Simulation summary

We ran DFT-HSE06 on ordered Sc0.2Al0.8N (space group No. 119) (remark: doubtful: it includes the strain energy of another functional's geometry) and found that its E_form is -1.48 eV atom⁻¹. When KBrCl2 (space group R-3m) is calculated with PET-OMAD-S (machine-learned potential), the E_form is -1.11 eV atom⁻¹. When Rb2NiBr5 (space group No. 107) is calculated with DFT-r2SCAN, the E_form is -1.36 eV atom⁻¹. We ran DFT-HSE06 on V4C3 (space group No. 65) (remark: doubtful: it includes the strain energy of another functional's geometry) and found that its E_form is -0.64 eV atom⁻¹. When Cs2GeCl5I (space group I4mm) is calculated with r2SCAN+D3(BJ), the E_form is -1.62 eV atom⁻¹. When CaBe2PAs (space group I4mm) is calculated with TM, the E_form is -0.62 eV atom⁻¹. When Na2Pb2Se3 (space group No. 12) is calculated with DFT-PBEsol, the E_form is -0.70 eV atom⁻¹. When Zr4S2Te5Se (space group No. 1) is calculated with rVV10 (remark: doubtful: it relaxed to a cell whose proportions differ from the given one's by over 8%), the E_form is -1.11 eV atom⁻¹. We ran DFT-r2SCAN on Gd3RbTl2S6 (space group No. 12) and found that its E_form is -1.86 eV atom⁻¹. We ran optPBE-vdW on HgSnSe (space group P3m1) and found that its E_form is -0.26 eV atom⁻¹. We ran PET-OMat-S (machine-learned potential) on KRb3Sr4BiAs3 (space group No. 107) and found that its E_form is -0.74 eV atom⁻¹. When SrCa3Au4As4 (space group No. 12) is calculated with DFT-PBEsol, the E_form is -0.89 eV atom⁻¹. We ran DFT (LDA) on ScBiS2 (space group No. 1) (remark: doubtful: it includes the strain energy of another functional's geometry) and found that its E_form is -1.35 eV atom⁻¹. We ran vdW-DF-cx on BaSrCa2Au4Ag4 (space group No. 12) (remark: doubtful: it includes the strain energy of another functional's geometry) and found that its E_form is -0.50 eV atom⁻¹. We ran MS1 on ordered In0.5Al0.5Te (space group No. 8) (remark: doubtful: it includes the strain energy of another functional's geometry) and found that its E_form is -0.36 eV atom⁻¹. When Ta2P (space group No. 189) is calculated with DFT-r2SCAN, the E_form is -0.67 eV atom⁻¹. When Sc2InGaO6 (space group No. 164) is calculated with MACE-MPA-0 (machine-learned potential), the E_form is -2.63 eV atom⁻¹. When InAgSeTe (space group R-3m) is calculated with DFT-PBEsol, the E_form is -0.23 eV atom⁻¹. When Na4Sn2Se3STe2 (space group No. 1) is calculated with DFT-HSE06, the E_form is -0.80 eV atom⁻¹. When Cu2PS4 (space group No. 121) is calculated with DFT (LDA) (remark: doubtful: it includes the strain energy of another functional's geometry), the E_form is -0.34 eV atom⁻¹. When BaMnPF (space group No. 129) is calculated with WC, the E_form is -2.00 eV atom⁻¹. We ran DFT (LDA) on Ti3Ni2Ag3 (space group No. 189) (remark: doubtful: it includes the strain energy of another functional's geometry) and found that its E_form is -0.18 eV atom⁻¹. When La2GaTe (space group P4/mmm) is calculated with PET-OMat-S (machine-learned potential), the E_form is -1.02 eV atom⁻¹. When MgSc2In (space group No. 225) is calculated with PET-OMAD-S (machine-learned potential), the E_form is -0.32 eV atom⁻¹.